{"formula": "anatase TiO2 (001) (bulk I41/amd, free-standing slab, 5 cation layers)", "case": "no adsorbates", "xc": "LDA on r2SCAN+rVV10 geometries", "remark": "not checked against measurements; these methods wrongly put other TiO2 phases below rutile", "formation energy from the bulk rutile polymorph (P42/mnm) [meV per cation]": 437.4, "relative energy of the corresponding bulk phase (bulk rutile, P42/mnm, taken as zero) [meV per cation]": -35.8}